{"formula": "YNiZnSi2", "sg": "I-4m2", "xc": "r2SCAN", "formation energy from the elements [eV per atom]": -0.68}
{"formula": "CF₂Gd₂", "sg": "P3̄m1", "xc": "r2SCAN", "maximum on-site magnetic moment [μB]": 6.92, "net magnetization [T]": 0.00, "min(E_non-FM) − E_FM [meV per magnetic atom]": -4}
{"formula": "GdLuO₃", "sg": "R3̄", "case": "temperature: 300", "xc": "r2SCAN", "remark": "without scattering by spins", "largest principal value of the r2SCAN BTE lattice thermal conductivity tensor at 300 K [W m-1 K-1]": 11.43, "isotopically pure average lattice thermal conductivity at 300 K (r2SCAN, BTE) [W m-1 K-1]": 11.09, "phononic thermal conductivity κ_ph parallel to the crystallographic a axis at 300 K from the BTE at the r2SCAN level [W m-1 K-1]": 11.43, "lattice thermal conductivity along the b axis at 300 K (BTE, r2SCAN) [W m-1 K-1]": 11.43, "lattice thermal conductivity along [001] at 300 K obtained by solving the BTE with r2SCAN force constants [W m-1 K-1]": 10.29}
{"formula": "Bi₂SnTe₄", "sg": "R3̄m", "xc": "r2SCAN, of the electrons alone, at long wavelengths", "Δn": 0.889, "refractive index (RI)": 5.531}
{"formula": "N₃NaZr₂", "sg": "P3̄m1", "xc": "HSE06", "computed bandgap energy [eV]": 2.87}
{"formula": "Cd6InSb4I3", "sg": "I-4m2", "xc": "r2SCAN+rVV10", "bulk modulus B_0 [GPa]": 32}
{"formula": "Al₃Fe₉S₁₆", "sg": "P4̄m2", "case": "double counting: fixed, bands: r2scan, kelvin: 600, wavelength: 5000", "xc": "r2SCAN+DMFT at 600 K with no U on the anions and a fixed double counting", "paramagnetic gap from the DMFT optics calculation [eV]": 0.0, "DMFT-calculated reflectivity R at λ = 5000 nm [%]": 68, "α(5000 nm) from DMFT [per μm]": 13.1, "optical spectral weight ratio SW_DMFT/SW_band (0.5 eV cutoff) [%]": 84, "α_sol (flat surface, DMFT) [%]": 65, "T_vis of a 10 nm metal film from DMFT [%]": 48}
{"formula": "O₄₄Sn₂₃", "sg": "P2/m", "xc": "G0W0@r2SCAN", "computed direct–fundamental quasiparticle gap difference (G₀W₀, electron–hole interaction neglected) [eV]": 1.38}